DFT results

| compound | symmetry | system | theory | remark | result |
|---|---|---|---|---|---|
| CoNiGe2Si2 | R3m, no. 160 | - | PET-OMat-S (machine-learned potential) | - | lowest zone-centre optic mode frequency (negative when imaginary) 83.27 cm-1 |
| IrPtCu3Al5 | P4mm, no. 99 | - | MACE-MPA-0 (machine-learned potential) | - | lowest zone-centre optic mode frequency (negative when imaginary) 53.98 cm-1 |
| Hg4ZnSe2Te3 | R3m | - | Stillinger-Weber (force field) | - | lowest zone-centre optic mode frequency (negative when imaginary) 23.91 cm-1 |
| CrPd4Au3 | I4/mmm, no. 139 | - | PET-OMat-S (machine-learned potential) | - | lowest zone-centre optic mode frequency (negative when imaginary) 76.84 cm-1 |
| Mn2TiS4 | Cm, no. 8 | - | PET-OMat-S (machine-learned potential) | - | lowest zone-centre optic mode frequency (negative when imaginary) 134.2 cm-1 |
| CuZnAlSe3 | Cm | - | MACE-MPA-0 (machine-learned potential) | - | lowest zone-centre optic mode frequency (negative when imaginary) 39.27 cm-1 |
| Ra4SrTe5 | R-3m, no. 166 | - | PET-MAD-S 1.6 (machine-learned potential) | - | lowest zone-centre optic mode frequency (negative when imaginary) 26.49 cm-1 |
| Hf2VSn | P4/mmm | - | PBEsol | - | lowest zone-centre optic mode frequency (negative when imaginary) 97.96 cm-1; optical reflectance for 589 nm light 49.16 %; refractive index at 589 nm 3.954; absorption index k at 589 nm 2.563; refractive index at 193 nm 1.203; absorption index k at 193 nm 2.420 |
| Nb3Cr | C2/m, no. 12 | - | SevenNet-l3i5 (machine-learned potential) | doubtful: it relaxed to a cell whose proportions differ from the given one's by over 8% | lowest zone-centre optic mode frequency (negative when imaginary) 101.3 cm-1 |
| CrPt4Au3 | I4/mmm, no. 139 | - | MACE-MPA-0 (machine-learned potential) | - | lowest zone-centre optic mode frequency (negative when imaginary) 63.23 cm-1 |
| Co2Ag | I4/mmm, no. 139 | - | r²SCAN | doubtful: it relaxed to a cell whose proportions differ from the given one's by over 8% | lowest zone-centre optic mode frequency (negative when imaginary) 127.3 cm-1 |
| MgBH5 | C2/c | - | SevenNet-l3i5 (machine-learned potential) | - | lowest zone-centre optic mode frequency (negative when imaginary) -91.24 cm-1 |
| α-cristobalite SiO2 | P4_12_12, no. 92 | - | HSE06 | - | lowest zone-centre optic mode frequency (negative when imaginary) 33.21 cm-1 |
| Ca3AsBrCl2 | P4/mmm, no. 123 | - | BEEF-vdW | - | lowest zone-centre optic mode frequency (negative when imaginary) 39.19 cm-1 |
| In2SeS | P-6m2, no. 187 | - | rev-vdW-DF2 | - | lowest zone-centre optic mode frequency (negative when imaginary) 18.32 cm-1 |
| MgGa2HfO6 | R3, no. 146 | - | SevenNet-0 (machine-learned potential) | - | lowest zone-centre optic mode frequency (negative when imaginary) 120.1 cm-1 |
| CsTlAg2Br4 | I222, no. 23 | - | SOGGA | - | lowest zone-centre optic mode frequency (negative when imaginary) 19.91 cm-1 |
| C10H16N4O4 | P2_1/c, no. 14 | at 3 GPa | r²SCAN+D3(BJ) | - | lowest zone-centre optic mode frequency (negative when imaginary) 18.71 cm-1 |
| CoPt5 | P4/mmm | - | PBEsol | - | lowest zone-centre optic mode frequency (negative when imaginary) 58.42 cm-1 |
| Sc8B2N2Se3S | C2/m, no. 12 | - | PET-OMAD-S (machine-learned potential) | - | lowest zone-centre optic mode frequency (negative when imaginary) 131.0 cm-1 |
| Ga4Bi3N | Pm-3m, no. 221 | - | PET-OMat-S (machine-learned potential) | - | lowest zone-centre optic mode frequency (negative when imaginary) -242.4 cm-1 |
| YCuC | P4_2/mmc, no. 131 | - | PET-OMat-S (machine-learned potential) | - | lowest zone-centre optic mode frequency (negative when imaginary) 67.92 cm-1 |
| Si3As4 | P-43m, no. 215 | -4.5% uniaxial strain along [111] | r²SCAN | - | lowest zone-centre optic mode frequency (negative when imaginary) 100.5 cm-1 |
| TiZr3Rh4 | Pmmm, no. 47 | - | PET-OMat-S (machine-learned potential) | - | lowest zone-centre optic mode frequency (negative when imaginary) -37.44 cm-1 |
| Zn2GeSiAs4 | I-42m, no. 121 | - | MACE-MPA-0 (machine-learned potential) | - | lowest zone-centre optic mode frequency (negative when imaginary) 72.21 cm-1 |
| Ba2TaO4 | I4/mmm, no. 139 | - | PBEsol | - | lowest zone-centre optic mode frequency (negative when imaginary) 90.69 cm-1 |
| LaAg6Si2 | P4/mmm, no. 123 | - | HSE06 | - | lowest zone-centre optic mode frequency (negative when imaginary) 76.55 cm-1 |
| ZrCu8 | I4/mmm | - | SevenNet-l3i5 (machine-learned potential) | - | lowest zone-centre optic mode frequency (negative when imaginary) 84.92 cm-1 |
| Ti2CoNiGe2 | Pmc2_1, no. 26 | - | PET-OMat-S (machine-learned potential) | - | lowest zone-centre optic mode frequency (negative when imaginary) 96.32 cm-1 |
| Hf2Ni3CuAl2 | P3m1, no. 156 | - | SevenNet-0 (machine-learned potential) | - | lowest zone-centre optic mode frequency (negative when imaginary) 71.34 cm-1 |
| Nb3InN | Cmcm, no. 63 | - | HSE06 | - | lowest zone-centre optic mode frequency (negative when imaginary) 95.78 cm-1 |
| Sr2NiPd | P6_3/mmc, no. 194 | - | PBEsol | - | lowest zone-centre optic mode frequency (negative when imaginary) 14.15 cm-1 |